Calculated properties

CuP4 [P21/c], (010) surface, 4.8 Å film; r2SCAN; surface energy γ: 0.85 J/m^2
Rb2LiRhH6 [P-3m1], (11-20) surface, 5.9 Å film; r2SCAN; surface energy γ: 0.32 J/m^2
Nb2W2Mo3 [C2/m, monoclinic], (001) face, 21.1-Å-thick slab; HSE06 (remark: doubtful: it includes the strain energy of another functional's geometry); surface energy γ: 3.65 J/m^2
CaBi [P4/mmm, tetragonal], (110) face, 7.9-Å-thick slab; LDA (remark: doubtful: it includes the strain energy of another functional's geometry); surface energy γ: 0.61 J/m^2
Ti2Ru [Cmcm], (010) surface, 13.2 Å film; vdW-DF-cx (remark: doubtful: it includes the strain energy of another functional's geometry); surface energy γ: 2.75 J/m^2
Li2BrI [Cm, monoclinic], (010) face, 6.5-Å-thick slab; PBEsol; surface energy γ: 0.17 J/m^2
Li3Ba2NbN4 [C2/c, monoclinic], (001) face, 9.6-Å-thick slab; r2SCAN+SOC (remark: doubtful: it includes the strain energy of another functional's geometry); surface energy γ: 0.93 J/m^2
PbCd2Se3 [C2/c], (010) surface, 12.3 Å film; MACE-MPA-0 (machine-learned potential); surface energy γ: 0.18 J/m^2
CsLiPbSe2 [C2/m, monoclinic], (110) face, 8.6-Å-thick slab; r2SCAN+rVV10; surface energy γ: 0.31 J/m^2
Mg2RhAu [Fm-3m, cubic], (110) face, 8.9-Å-thick slab; r2SCAN; surface energy γ: 1.23 J/m^2
Cr3Si4 [I4/mmm, tetragonal], (110) face, 8.5-Å-thick slab; PET-OMat-S (machine-learned potential); surface energy γ: 1.80 J/m^2
CaYTeSe [R3m, rhombohedral], (11-20) face, 8.4-Å-thick slab; PBEsol; surface energy γ: 0.84 J/m^2
MnFe8 [I4/mmm, tetragonal], (100) face, 8.4-Å-thick slab; PBEsol; surface energy γ: 3.16 J/m^2
BaSrCrO4 [P21/m], (010) surface, 11.5 Å film; HSE06; surface energy γ: 0.47 J/m^2
CaYRh4Sn2 [P-6m2, hexagonal], (11-20) face, 8.9-Å-thick slab; r2SCAN+SOC (remark: doubtful: it includes the strain energy of another functional's geometry); surface energy γ: 1.32 J/m^2
ZrNiSi [P4/nmm, tetragonal], (001) face, 19.0-Å-thick slab; WC (remark: doubtful: it includes the strain energy of another functional's geometry); surface energy γ: 1.86 J/m^2
BaIr2PdGa4 [R-3m, rhombohedral], (11-20) face, 6.4-Å-thick slab; HSE06 (remark: doubtful: it includes the strain energy of another functional's geometry); surface energy γ: 1.09 J/m^2
WNi8 [I4/mmm], (001) surface, 5.3 Å film; r2SCAN; surface energy γ: 2.82 J/m^2
CoMnS3 [P21/m], (010) surface, 9.8 Å film; PBEsol (remark: doubtful); surface energy γ: 0.77 J/m^2
Ca6IrAg5 [Cmmm], (010) surface, 7.6 Å film; N12 (remark: doubtful: it includes the strain energy of another functional's geometry); surface energy γ: 0.63 J/m^2
SrPtPoO6 [P312, trigonal], (11-20) face, 10.8-Å-thick slab; r2SCAN (remark: doubtful: the cell isn't fully relaxed); surface energy γ: 1.37 J/m^2
InGeBr3 [R-3, rhombohedral], (10-11) face, 12.2-Å-thick slab; MACE-MPA-0 (machine-learned potential); surface energy γ: 0.11 J/m^2
YIrGa [Pnma, orthorhombic], (001) face, 7.7-Å-thick slab; r2SCAN+SOC; surface energy γ: 1.58 J/m^2
Ti6RuFe [I4/mmm, tetragonal], (100) face, 10.6-Å-thick slab; PET-OMat-S (machine-learned potential); surface energy γ: 1.75 J/m^2